## GaBNSb in R3m
rev-vdW-DF2 results
volume: 15 Å³ per atom